DFT results

We ran revPBE+D3(BJ) on B7N6P (space group I-4m2, tetragonal) and found that its density of states within about 0.4 eV of the Fermi level is 0.029 states/eV per atom.
When FeNiB2 (space group I-4m2) is calculated with PBEsol, the net magnetic moment is 0.3 μB/atom.
When In3AlGaAs5 (space group Cm, monoclinic) ([010] axis strained uniaxially by +0.5%) is calculated with PBEsol, the lattice constant a is 21.70 Å, the lattice constant b is 4.202 Å, the lattice constant c is 5.904 Å, the density is 5.228 g/cm³, the mean distance to the nearest neighbour is 2.511 Å and the shortest distance from Al to its first shell of neighbours is 2.453 Å.
We ran PBE on FeCoSi4 (space group R-3m, rhombohedral) (ε_biax = -1.2% in the (0001) plane) and found that its volume is 13 Å³/atom.